Calculated properties

Task: estimate the r2SCAN result for Li4SiO4 (P4_2/m, no. 84).
Answer: volume 9.8 Å³ per atom

Q: What does r2SCAN+rVV10 give for SrLi4Sb2 (R-3m, no. 166)?
A: The volume is 23.0 Å³ per atom.

Task: estimate the r2SCAN result for CaBaP (Pnma, no. 62).
Answer: volume 29.8 Å³ per atom

Task: estimate the r2SCAN result for ReLuC2 (P6_3/mmc, no. 194).
Answer: volume 11.5 Å³ per atom

Q: What does r2SCAN give for ZrGeSb (P4/nmm, no. 129)?
A: The volume is 21.2 Å³ per atom.

Task: estimate the PBEsol result for BiPb3ScTh3 (Cm, no. 8).
Answer: volume 31.2 Å³ per atom

Q: What does r2SCAN give for RuTc2Si2 (I4/mmm, no. 139)?
A: The volume is 12.8 Å³ per atom.

Q: What does r2SCAN+rVV10 give for Ba2BH4Br3 (R3m, no. 160)?
A: The volume is 21.8 Å³ per atom.